DFT results

F/Si(100)-(2×1) (two F per dimer, one on each atom), one impact of a neutral 25 eV F atom, incident at 0° to the surface normal, trajectory 1.31 Å and 0.63 Å from two Si atoms at 2.5 Å and 3.9 Å below the top respectively, 0 K slab, depth zero at the host's highest atom and increasing inward by r2SCAN molecular dynamics (remark: one trajectory, not a mean) => slab kinetic energy at 23.9 fs 0.13 eV, slab kinetic energy at 27.7 fs 0.14 eV, slab kinetic energy at 41.4 fs 7.83 eV, slab kinetic energy at 58.6 fs 21.18 eV, slab kinetic energy at 213.6 fs 3.26 eV, slab kinetic energy at 344.8 fs 3.75 eV